First-principles data

ωB97X-D3(BJ) gives the gas-phase silylation SiH2I2 + SiH4 → SiH3SiHI2 + H2 a Si-Si distance (new bond in the first product) of 2.32 Å, a Si-Si Mayer bond order (new bond in the first product) of 0.93, a Hirshfeld charge of the reaction-site Si atom in the first product of 0.16 e, an internuclear distance R(H–H) of the bond created in the second product of 0.76 angstrom and a Mayer bond order of the newly formed hydrogen–hydrogen bond in the second product of 1.00.
B3LYP-D4/C-PCM gives the first transition state in the aqueous cleavage of the Si-Si bond of Si(NH2)3-SiH3 (a cluster model of silicon-rich nitride) by HF (3 further explicit waters, etchant at 1 mol/L, associative path; at this point: Si-O forms) a Si-Si bond distance (bond to the leaving group) of 2.337 angstrom, a magnitude of the imaginary frequency ν‡ of 67 1/cm, a forming Si–O bond distance of 2.503 angstrom and a bond angle between the attacking and departing groups of 78 degrees.
B3LYP-D4/C-PCM predicts that the first intermediate in the aqueous oxidation of the Si-Si bond of Si(OH)3-SiH2OH (a cluster model of silicon) by HO2⁻ (3 further explicit waters, etchant at 1 mol/L, multistep oxidation; at this point: with the bond whole) has a Si-Si bond distance (bond to the leaving group) of 2.357 angstrom.
B3LYP-D4/C-PCM predicts that the intermediate in the aqueous oxidation of the Si-Si bond of Si(SiH3)(OH)2-SiH3 (a cluster model of silicon) by H2O2 with H3O⁺ (3 further explicit waters, etchant at 1 mol/L, its parts already together, multistep oxidation; at this point: adduct) has a Si-Si bond distance (bond to the leaving group) of 2.346 angstrom.